DFT results

compound	symmetry	theory	result
tetragonal MgNi$_{2}$O$_{4}$	No. 141	r2SCAN	nearest neighbours (Ni–O) 1.89 Å; nearest neighbours (Mg–O) 1.96 Å
monoclinic Y$_{2}$VO$_{5}$	No. 15	r²SCAN+U	nearest neighbours (V–O) 1.76 Å; nearest neighbours (Y–O) 2.19 Å
Y8C3O	R-3m	r²SCAN+rVV10	nearest neighbours (Y–C) 2.46 Å; nearest neighbours (Y–O) 2.48 Å
monoclinic ScTa$_{2}$S$_{6}$	No. 12	r²SCAN+rVV10	nearest neighbours (Ta–S) 2.37 Å; nearest neighbours (Sc–S) 2.54 Å
triclinic HgPSe$_{2}$S	No. 2	r²SCAN+rVV10	nearest neighbours (P–S) 1.97 Å; nearest neighbours (P–Se) 2.22 Å; nearest neighbours (Hg–Se) 2.55 Å